DFT-PBEsol predicts that PbSr2GeO4 (space group Pmm2, #25) (remark: doubtful) has an orientationally averaged electronic relative permittivity εr,∞ of 4.712 and a mean long-wavelength refractive index of 2.171.
hybrid DFT (HSE06) predicts that Mn3ZnC (space group Pm-3m) (-1.2% biaxial strain in the (110) plane) (remark: without LO-TO splitting) has a highest phonon wavenumber at q = 0 (without LO–TO splitting) of 661 cm^-1.
DFT-PBEsol gives InTl4Br3I2 (space group C2/m, #12) a volume of 37 Å³/atom.
rVV10 predicts that Mg6TeS5 (space group Cm, #8) (remark: without LO-TO splitting) has a highest phonon wavenumber at q = 0 (without LO–TO splitting) of 382 cm^-1.
r²SCAN+D3(BJ)-ATM gives Sn3GeS2Se6 (space group P3m1) (+2.4% uniaxial strain along [1-100], other dimensions held) a strain energy per atom of 5.003 meV per atom and a longitudinal stress in uniaxial tension (+) or compression (−) of 2.613 GPa.
hybrid DFT (HSE06) gives SrCu2S2 (space group I4/mmm) a calculated minimum direct band gap of 2.208 eV.
hybrid DFT (HSE06) gives Ba3Sr (space group I4/mmm) a mean density of states in a window of roughly ±0.2 eV centred on EF of 1.132 states/eV per atom and an average Fermi velocity of 2.370 10⁵ m/s.
vdW-DF-C09 predicts that In2SeS (space group P2/m, #10) has a volume of 28 Å³/atom.
DFT (r2SCAN) gives CaNa4Sb2 (space group R-3m, #166) a calculated density of 3.129 g cm⁻³, an average nearest-neighbor distance of 3.122 Å, an a of 5.203 Å, a unit-cell edge length c of 25.51 Å and a mean radius of the first coordination shell around the sodium site of 3.349 Å.
PET-OMat-S (machine-learned potential) gives RhVGe (space group F-43m, #216) a longitudinal wave velocity of the polycrystalline aggregate of 5.707 km/s, a shear sound speed (polycrystalline) of 2.866 km/s and a Debye temperature ΘD from the average sound velocity of 378.2 K.
DFT (r2SCAN) gives Mg5ZnS2Te4 (space group P3m1) an E_form of -1.1 eV atom⁻¹.
DSH predicts that Rb2K2NaF5 (space group C2/m, #12) has a calculated minimum direct band gap of 12.12 eV.
MACE-MPA-0 (machine-learned potential) predicts that In2Bi2SrO7 (space group R32, #155) has an E_form of -1.7 eV atom⁻¹.
PET-OMAD-S (machine-learned potential) predicts that Rb2Ag2SeTe (space group P-6m2) has a softest optical mode frequency at q = 0 (negative if unstable) of 38.44 cm^-1.
HSE12 predicts that PdIr (space group P-6m2, #187) has a mean density of states in a window of roughly ±0.2 eV centred on EF of 1.163 states/eV per atom, an average Fermi velocity of 3.998 10⁵ m/s, an arithmetic mean of the Voigt and Reuss shear moduli of 49.22 GPa, a polycrystalline Young's modulus (Hill) of 139.6 GPa, a C11 of 433.7 GPa and a C12 of 261.9 GPa.
DFT-PBEsol gives MgYPt2 (space group P4/mmm) (remark: without LO-TO splitting) a highest phonon wavenumber at q = 0 (without LO–TO splitting) of 330 cm^-1.